ordered BeSe$_{0.5}$S$_{0.5}$ (#122), electron trapped by its own lattice distortion; DFT-r2SCAN (remark: no self-trapped carrier was found); trapping energy 0.00 eV